First-principles data

According to r2SCAN, a Ti dopant on a Sc site (14-fold site) in tetragonal Sc$_{3}$CoCu$_{2}$ [P4/mmm, No. 123] (site fraction 1/12) (remark: doubtful) has a net μ$_{spin}$ per cell of 1.935 μ_B and a highest spin magnetic moment among all atomic sites of 1.198 μ_B.

According to HSE06@PBE, a (10$\bar{1}$0) slab of wurtzite boron phosphide (slab thickness = 16.5 Å) has an electron affinity (EA) of 4.09 eV.

According to PBEsol, a neutral In-on-Te antisite defect in rock-salt indium monotelluride (32-atom host supercell, In-rich regime) has a ΔE$_{f}$ of 0.14 eV.

At the HSE06 level, a Bi dopant on a Sn site in Cr3Si-type Mo$_{3}$Sn (site fraction 1/8) shows a mean density of states in a window of roughly ±0.4 eV centred on E$_{F}$ of 0.459 states/eV per atom.

At the HISS level, triclinic Li$_{6}$Nb$_{2}$PO$_{6}$ [P1, No. 1] (small pair separation) (remark: doubtful) shows a calculated max. energy gap near E$_{F}$ of 1.969 eV.

At the PET-OMAD-S (machine-learned potential) level, a neutral Mg vacancy in MgPtAs [F-43m] (48-atom cell, from the pure elements) shows a ΔE$_{f}$ of 0.95 eV.

According to HSE06, HfAuAl [P-6m2] (remark: doubtful: it includes the strain energy of another functional's geometry) has a ΔH$_{f}$ of -0.59 eV atom⁻¹.

At the HSE06 level, monoclinic SnSi$_{4}$ [C2/c, No. 15] shows a calculated max. energy gap near E$_{F}$ of 0.556 eV and a calculated E$_{LUMO}$ − E$_{HOMO}$ of 0.556 eV.

At the r2SCAN level, triclinic Fe$_{4}$Pt$_{5}$Ni$_{4}$ [P$\bar{1}$, No. 2] shows an a-axis length of 3.761 Å, a b lattice parameter of 6.999 Å and a c lattice constant of 6.999 Å.

At the PBEsol level, Ga4Al2PSb5 [R3] shows a mean atomic volume of 27.2 Å3/atom.

According to evGW0@r²SCAN, monoclinic MgAs$_{3}$P [Pc, No. 7] has an E$_{onset}$ (α = 10 μm⁻¹) of 2.210 eV, a reflectance at 589 nm of 34.32 %, a real part of the complex refractive index at 589 nm of 3.793, an optical extinction coefficient at a wavelength of 589 nm of 0.355, a real part of the complex refractive index at 193 nm of 1.882 and an optical extinction coefficient at a wavelength of 193 nm of 2.726.

According to LDA, X1-lanthanum oxyorthosilicate (remark: doubtful: it includes the strain energy of another functional's geometry) has a ΔH$_{f}$ of -3.70 eV atom⁻¹.

According to r²SCAN+rVV10, a sheet of nickel disulfide has an IP of 5.46 eV.

According to HSE06, monoclinic Mg$_{2}$Ag$_{4}$SnGeSe$_{8}$ [C2, No. 5] (remark: doubtful: it includes the strain energy of another functional's geometry) has an excess enthalpy over a mechanical mixture of I$\bar{4}$ MgAg$_{2}$GeSe$_{4}$ and I$\bar{4}$ MgAg$_{2}$SnSe$_{4}$ of 2.515 meV/atom.

At the PBEsol level, a Bi dopant on a Ge site in rhombohedral CaB$_{2}$GeO$_{6}$ [R$\bar{3}$, No. 148] (site fraction 1/4) shows a calculated max. energy gap near E$_{F}$ of 3.018 eV and a calculated E$_{LUMO}$ − E$_{HOMO}$ of 0.129 eV.

According to r2SCAN, the (100) surface of CuMnBiSe3 [P21/m] (15.1 Å film) (remark: not the ground state) has a highest spin magnetic moment among all atomic sites of 4.422 μ_B.